{"compound": "amorphous SiO2 with 4.1 OH per nm²", "system": "band of the rock of CH3 bonded to C (mixed with the C-C stretch of CH2 bonded to C and Si; skeletal bend at Si bonded to C and three O; the lower in wavenumber of 2 such; one mode per cell) at the reacting site after the step O-H* + Si(nPr)(OMe)3 → O-Si(nPr)(OMe)2* + MeOH, 1.5 nm² cell", "method": "PBEsol", "remark": "not checked against measurements; one small patch, and a learned potential made the glass; the product may have lower forms", "infrared intensity (per cell, field normal to the surface) [km/mol]": 2.3}
{"compound": "surface reaction CH3CH(CH)NCHCH_ads → CH3C(CH)NCHCH_ads + H_ads on NiSi(010) terminated by both Ni and Si atoms (axis convention b < a < c)", "method": "harmonic transition-state theory on RPBE//rev-vdW-DF2", "log10 of the forward rate constant in s⁻¹ (200 °C)": 4.5, "log10 of the forward rate constant in s⁻¹ (300 °C)": 6.0, "log10 of the forward rate constant in s⁻¹ (400 °C)": 7.1, "log10 of the backward rate constant in s⁻¹ (300 °C, per site at unit coverages)": 1.7}
{"compound": "hydroxylated monoclinic HfO2(-111), with 2.3 terminal OH and 2.3 bridging OH per nm²", "system": "surface Hf atom (bonded to 6 O, and to F of the adsorbate; 1.6 Å below the adsorbate-free surface's top heavy atom; one of 2 alike) beside intact adsorbed SiF4, coverage 0.76 per nm²", "method": "r2SCAN+rVV10", "shortest bond length Hf-O [Å]": 2.02, "longest bond length Hf-O [Å]": 2.25, "bond length Hf-F (to the adsorbate) [Å]": 2.16}
{"compound": "gas-phase reaction Hf(NEtMe)(OMe)3 → Hf(NHMe)(OMe)3 + C2H4", "method": "PBE0-D3(BJ)", "remark": "not checked against measurements", "reaction enthalpy at 298 K [kJ/mol]": 97.1, "reaction entropy at 298 K and 1 bar [J/(mol K)]": 166}